(1 0 0)-oriented Al₂LiF₇ surface (space group C2/c); DFT (r2SCAN); surface energy: 0.55 J/m²